cubic MoSi15F64 in P-43m, #215 | rev-vdW-DF2 | D_calc 2.24 g/cc | signed distance to the hull of all other phases (positive above) 14 meV atom⁻¹
tetragonal NiZnGa in P4/nmm, #129 | r2SCAN+rVV10 | modulus of rigidity (G) 34 GPa | Young's modulus 96 GPa
hexagonal BaAgBi in P63/mmc, #194 | DFT-r2SCAN | D_calc 7.50 g/cc | signed distance to the hull of all other phases (positive above) -69 meV atom⁻¹ | cohesive energy E_c 3.19 eV per atom | density of states at the Fermi level 0.00 per eV per atom
rhombohedral CuGeSbTe in R3m, #160 | r2SCAN+rVV10 | modulus of rigidity (G) 24 GPa | Young's modulus 64 GPa